We ran rSCAN on RhCo (space group R-3m) (remark: doubtful: it includes the strain energy of another functional's geometry) and found that its formation enthalpy is 0.03 eV atom⁻¹.
When In2GaP3 (space group Cm, #8) is calculated with MACE-MPA-0 (machine-learned potential), the formation enthalpy is -0.28 eV atom⁻¹.
When Zn2InAl3O8 (space group Cm, #8) is calculated with LDA (remark: doubtful: it includes the strain energy of another functional's geometry), the formation enthalpy is -2.40 eV atom⁻¹.
We ran GGA-PBE on MoReSn2S8 (space group P3m1) (remark: doubtful: it includes the strain energy of another functional's geometry) and found that its formation enthalpy is -0.21 eV atom⁻¹.
When rock-salt HgO (space group Fm-3m) is calculated with SevenNet-l3i5 (machine-learned potential) (remark: doubtful: it includes the strain energy of another functional's geometry), the formation enthalpy is -0.14 eV atom⁻¹. Experiment gives HgO (montroydite, Pnma) a formation enthalpy of -21.71 kcal/mol (red form).
When In2Ga3AlP6 (space group P3m1, #156) is calculated with r²SCAN, the formation enthalpy is -0.48 eV atom⁻¹.
When ordered AlP0.5As0.5 (space group R3m, #160) is calculated with PBE+D3(BJ), the formation enthalpy is -0.50 eV atom⁻¹.
When YAlN2 (space group R-3m, #166) is calculated with GGA-PBE (remark: doubtful: it includes the strain energy of another functional's geometry), the formation enthalpy is -1.22 eV atom⁻¹.
When LiPO2 (space group P3m1, #156) is calculated with PBE+D3(BJ), the formation enthalpy is -1.51 eV atom⁻¹.
We ran GGA-PBE on NaAuTe (space group P4/nmm, #129) and found that its formation enthalpy is -0.43 eV atom⁻¹.
When CdMgBr2I2 (space group Pmm2, #25) is calculated with LDA, the formation enthalpy is -1.22 eV atom⁻¹.
When ordered Cd0.5Hg0.5Se (space group P-4m2, #115) is calculated with r²SCAN, the formation enthalpy is -0.51 eV atom⁻¹.
When R-Nb2O5 is calculated with MACE-MPA-0+D3(BJ) (machine-learned potential), the formation enthalpy is -2.56 eV atom⁻¹. Experimentally, Nb2O5 (monoclinic) has a formation enthalpy of -1897 kJ/mol (298 K).
When C5SiN8 (space group I-4) is calculated with GGA-PBE (remark: doubtful: it includes the strain energy of another functional's geometry), the formation enthalpy is 0.54 eV atom⁻¹.
We ran LDA on ordered Sc0.75In0.25N (space group Pm-3m, #221) and found that its formation enthalpy is -1.66 eV atom⁻¹.
When MoReSe4 (space group P-6m2, #187) is calculated with rVV10, the formation enthalpy is -0.30 eV atom⁻¹.
We ran GGA-PBE on Rh3Ag3Sb2 (space group P4mm, #99) (remark: doubtful: it includes the strain energy of another functional's geometry) and found that its formation enthalpy is -0.03 eV atom⁻¹.
When LiInO2 (space group R-3m, #166) is calculated with GGA-PBE, the formation enthalpy is -1.67 eV atom⁻¹.
We ran GGA-PBE on ordered Ge0.1Si0.9 (space group R3m, #160) and found that its formation enthalpy is 0.01 eV atom⁻¹.
When Y2GaAlN4 (space group P2/m, #10) is calculated with GGA-PBE (remark: doubtful: it includes the strain energy of another functional's geometry), the formation enthalpy is -0.98 eV atom⁻¹.
We ran PBE+U on SrNdNiO4 (space group Cmcm, #63) and found that its formation enthalpy is -2.63 eV atom⁻¹.
When Sr2HfZrO6 (space group Pmm2, #25) is calculated with r²SCAN, the formation enthalpy is -3.66 eV atom⁻¹.
We ran SevenNet-l3i5 (machine-learned potential) on Rb2LiOs2O6 (space group R-3, #148) and found that its formation enthalpy is -1.21 eV atom⁻¹.
We ran revTPSS on ordered Ta0.5Nb0.5Co3 (space group Fm-3m, #225) and found that its formation enthalpy is -0.18 eV atom⁻¹.
We ran GGA-PBE on Y4Fe9Ge5 (space group R3m, #160) and found that its formation enthalpy is -0.35 eV atom⁻¹.
When Ba2OBr2 (space group Ibam) is calculated with LDA, the formation enthalpy is -2.76 eV atom⁻¹.
We ran PET-MAD-S 1.6+D3(BJ) (machine-learned potential) on Al4TeSeS2 (space group P3m1, #156) and found that its formation enthalpy is -0.79 eV atom⁻¹.
We ran PET-OMat-S (machine-learned potential) on SnSi7Ge8 (space group Pm) and found that its formation enthalpy is 0.05 eV atom⁻¹.
When Mg5Cd2O7 (space group I4/mmm, #139) is calculated with SevenNet-0 (machine-learned potential), the formation enthalpy is -2.15 eV atom⁻¹.
We ran LAK on Sr2SnTiO6 (space group Pmm2) (remark: doubtful: it includes the strain energy of another functional's geometry) and found that its formation enthalpy is -3.02 eV atom⁻¹.
When SnO2 (space group I4/mmm, #139) is calculated with r²SCAN, the formation enthalpy is -1.36 eV atom⁻¹. In experiments on SnO2 (rutile, P42/mnm), the formation enthalpy is -138.8 kcal/mol.
When TaNbV2O10 (space group Pm, #6) is calculated with GGA-PBE, the formation enthalpy is -2.52 eV atom⁻¹.